Q: What does DFT-LDA give for Si/Ce co-doped tetragonal HfO2 (P42/nmc) with 6.25% Si and 6.25% Ce on the cation sites (stress-free, one quasi-random Hf28Si2Ce2O64 cell) (remark: the same calculation in r2SCAN+rVV10 missed its lab check; the tetragonal cell is distorted, and is tetragonal only on average)?
A: The energy relative to the polar Pca21 phase is -56.2 meV per formula unit.

Q: What does RPBE//rev-vdW-DF2 give for Mo(CH2CHCH2)Cp(CO)2 adsorbed on Mo(321) precovered with 10.8 H per nm² (1.67 nm² cell) (remark: the same calculation in rev-vdW-DF2 missed its lab check on clean surfaces; an adsorbate's ring lies on the surface, and has nearly left its metal; an adsorbed state may be short-lived)?
A: The change in adsorption energy from the clean surface (positive if weaker) is 3.09 eV.

Q: What does optB88-vdW//rev-vdW-DF2 give for HCOOH adsorbed on Rh(111) precovered with 1.3 hfac per nm² (1.57 nm² cell, hfac: hexafluoroacetylacetonate) (remark: the same calculation in rev-vdW-DF2 missed its lab check on clean surfaces)?
A: The adsorption energy (negative if bound) is -0.96 eV.

Q: What does HSE06+rVV10 on r2SCAN+rVV10 geometries give for Ca single atom + V_Se(top) in free-standing InSe monolayer (remark: not checked against measurements; from below, a trap on the path costs more to leave; leaving the opening costs more)?
A: The barrier to pass through the sheet from where it lands (from above) is 1.24 eV and the barrier to pass through the sheet from where it lands (from below) is 1.55 eV.

Q: What does DD-PBE0 on HSE06 geometries give for Ga on Si's site next to Ga on Si's site in alpha-quartz SiO2 [P3221] (charge -1, spin 1/2, about C1 symmetry, nucleus: Si with 4 O at 1.58 to 1.63 Å, 3.62 Å from the atom with the most spin)?
A: The net spin on the atom (in its Voronoi cell) is 0.000 electrons.

Q: What does ωB97M-V/C-PCM//B3LYP-D4 give for the aqueous-phase hydrolysis of the Ta-O linkage by water in the TaO(OH)2-OTaO(OH)2 cluster representing Ta2O5 (1 further explicit water, in pure water, hydrolysis) (remark: this method missed its lab check; includes the metal's uptake of water; the metal may hold too few waters; forms with a further bridge, which can be much lower, were left out)?
A: The Gibbs energy of the reactant complex relative to the separated reactants (25 °C) is -67.0 kJ/mol and the Gibbs energy of the product complex relative to the separated reactants (25 °C) is 24.3 kJ/mol.

Task: estimate the HSE06 at r2SCAN's lattice result for a Sn_In-P_In pair in InP (charge +1, Cs symmetry, local vibrational mode: the 3rd highest of 11, mostly of atoms other than the defect's P, in a phonon gap) (remark: its lab check passed, but had no case like this).
Answer: harmonic wavenumber (64-site cell, one k-point) 287 cm-1

Task: estimate the PBEsol ΔSCF on HSE06 geometries result for an O atom (bonded to 1 Ga at 1.94 Å and 3 Zn at 1.98 to 2.09 Å; 2.9 Å from the defect's centre; 2.2 Å into the amorphous InGaZnO4 from the interface) at interstitial O (charge -2; 1.8 Å into the amorphous InGaZnO4 from the interface) in a stack of amorphous SiO2/amorphous InGaZnO4 heterostructure (remark: atoms' shifts narrowly missed their lab check; one small model of the interface; includes a wider rearrangement of the stack).
Answer: core-level O 1s binding-energy shift (relative to the same atom without the defect) -0.43 eV, initial-state part of the O 1s shift (relative to the same atom without the defect) -0.49 eV and final-state (screening) part of the O 1s shift (relative to the same atom without the defect) 0.06 eV

Q: What does RPBE give for migration of the complex of substitutional Ti and a vacancy on Ru sites along the Σ3 (112) symmetric tilt grain boundary about [1-10] in CsCl-structured RuAl (remark: not checked against measurements; the defect's lowest form includes an antisite, and might come apart; not relaxed in its magnetic state)?
A: The segregation energy from the same defect in bulk RuAl (negative if bound) is -0.82 eV.

Q: What does RPBE give for diffusion of the Co self-interstitial along the coincidence interface of Si-terminated CoSi2(111) with bcc Ta(110) (matched at 5:8 surface cells, rotated by 24.7°, Ta strained by 0.5% and -1.5%) (remark: the same calculation in r2SCAN missed its lab check; an idealized interface)?
A: The segregation energy from the same defect in bulk CoSi2 (negative if bound) is 0.14 eV.

Task: estimate the ωB97M-V/SMD//B3LYP-D4 result for the aqueous Si(OSiH3)F2-OSiH3 + HF2⁻ reaction (Si–O cleavage, SiO2 cluster model) (6 further explicit waters, etchant at 1 mol/L, associative path) (remark: this method missed its lab check).
Answer: Gibbs energy of the fourth transition state relative to the separated reactants (Si-O breaks, 25 °C) 9.0 kJ/mol and Gibbs energy of the product complex relative to the separated reactants (25 °C) -4.1 kJ/mol

Task: estimate the HSE result for a Si_Al-C_Al pair in α-Al2O3 (charge +1, spin 1/2, about C3 symmetry, nucleus: Al with 6 O at 1.82 to 2.17 Å, 3.0 Å from the atom with the most spin, mean of 3 alike) (remark: the isotropic part lacks core polarization).
Answer: isotropic ²⁷Al hyperfine coupling a 5.60 MHz and axial ²⁷Al hyperfine coupling b (A∥ = a + 2b) 1.16 MHz

Task: estimate the r2SCAN+rVV10 result for the reaction GeH3C4H9(g) → GeH2C4H9* + H* (dissociative adsorption) at neighbouring atoms of two dimers in one row (bare Si and bare Si) on bare Si(001)-2×1 (2.36 nm² cell).
Answer: Ge-Si distance at the transition state (a bond that the reaction forms) 3.13 Å, H-Si distance at the transition state (a bond that the reaction forms) 1.67 Å and Ge-H distance at the transition state (a bond that the reaction breaks) 1.78 Å

Task: estimate the HSE result for a F_i-Na_Ca pair in fluorite CaF2 (in its lowest form at each charge) (remark: not checked against measurements).
Answer: relaxation volume (charge 0) 13.4 Å³, slope of the formation energy with tensile biaxial strain in the (001) plane (charge 0, minimum over orientations) -108 meV/%, slope of the formation energy with tensile biaxial strain in the (001) plane (charge 0, maximum over orientations) -93 meV/%, slope of the formation energy with tensile strain under uniaxial stress along [110] (charge 0, minimum over orientations) -33 meV/% and slope of the formation energy with tensile strain under uniaxial stress along [110] (charge 0, maximum over orientations) -20 meV/%

Task: estimate the LAK on r2SCAN geometries result for an O atom (bonded to 1 In and 3 Ga; to 3 Ga without the defect; 2.55 Å from the defect) at an O vacancy holding two H (charge 0; as two H on metals; the missing O was bonded to 1 In and 2 Ga; nearest metals Ga at 2.0 Å, In at 2.0 Å, Ga at 2.4 Å, Ga at 3.0 Å and Ga at 3.2 Å) in amorphous In-Ga-O with In:Ga = 1:5 (remark: such values missed their lab check; a learned potential made the glass).
Answer: quadrupole coupling C_Q of ¹⁷O 1.74 MHz

Q: What does rev-vdW-DF2 give for the TS for O hopping inward at the stepped Ir(211) face (the most weakly bound atom of an adsorbed layer of 15.1 O atoms/nm² (11 per cell), with the others left on the surface, between its most stable site on the surface and that up to 2.15 Å deep)?
A: The vibrational frequency of O in the fixed host (lower of two modes across the path) is 447 cm⁻¹ and the vibrational frequency of O in the fixed host (higher of two modes across the path) is 560 cm⁻¹.